First-principles data

At the DFT (PBEsol) level, La1 N2 S1 Ta1 [P4mm] shows an electron effective mass of 0.50 m0.
According to hybrid DFT (HSE06), Al3 As4 Bi1 Ga2 In1 Sb1 [Cm] has an electron effective mass of 0.08 m0.
According to DFT (PBEsol), Br2 Mg1 Sr1 [R-3m] (remark: doubtful) has an electron effective mass of 0.28 m0.
At the mBJ level, Ge1 O8 Si1 Sn2 [C2/m] shows an electron effective mass of 0.32 m0.
At the SCAN+rVV10 level, Al1 Na1 Po2 [I4/mcm] shows an electron effective mass of 0.24 m0.
At the hybrid DFT (HSE06) level, Li1 N1 S1 Sr2 [P4/mmm] shows an electron effective mass of 0.31 m0.
At the DFT (r2SCAN) level, Ga1 Na1 O4 Pb1 [I-4] shows an electron effective mass of 0.44 m0.
At the DFT (r2SCAN) level, Al2 Ga1 In1 P2 Sb2 [P2] (remark: doubtful) shows an electron effective mass of 0.15 m0.
At the LAK level, Hf2TiSe6 [C2/m] (remark: doubtful) shows an electron effective mass of 0.65 m0.
According to DFT (r2SCAN), Ga2 Ge1 Te1 [I-42d] has an electron effective mass of 0.04 m0.
At the DFT (r2SCAN) level, S5 Sr1 Zn4 [C2/m] shows an electron effective mass of 0.43 m0.
At the hybrid DFT (HSE06) level, Br1 Ge1 Sr1 [R-3m] (remark: doubtful: the gap is so narrow that the bands may be inverted) shows an electron effective mass of 0.09 m0.
At the hybrid DFT (HSE06) level, Ag1 Cu1 Hg1 Se4 Si1 [I-4] shows an electron effective mass of 0.10 m0.
According to PBEsol+D3(BJ), ordered AlP0.4As0.6 [I-4m2] (remark: doubtful) has an electron effective mass of 0.32 m0.
At the DFT (PBEsol) level, Li3 Se4 Ta1 [P-43m] (remark: doubtful) shows an electron effective mass of 1.57 m0.
According to mBEEF, Na2BeS2 [Ibam] (remark: doubtful) has an electron effective mass of 0.35 m0.
According to DFT (PBEsol), Cd1 Hg1 Mg2 Te5 Zn1 [Cm] has an electron effective mass of 0.09 m0.
At the DFT (r2SCAN) level, Hg1 In2 O6 Zn2 [R3m] (remark: doubtful: the gap is so narrow that the bands may be inverted) shows an electron effective mass of 0.13 m0.
At the DFT (LDA) level, ordered Cs1.5Rb0.5Te [P-4m2] shows an electron effective mass of 0.30 m0.
At the DFT (r2SCAN) level, Ba2ZnF6 [P-3m1] shows an electron effective mass of 0.50 m0.
According to DFT (r2SCAN), Ag2LuGaSe4 [I-4] has an electron effective mass of 0.22 m0.
According to LAK, CdAl4Sb4Te [R3m] (remark: doubtful) has an electron effective mass of 0.19 m0.
According to r2SCAN+D3(BJ), Al1 Br6 Cs2 Na1 [Fm-3m] has an electron effective mass of 0.37 m0.
According to rSCAN, Ir1 Na1 Se2 [P-3m1] has an electron effective mass of 0.32 m0.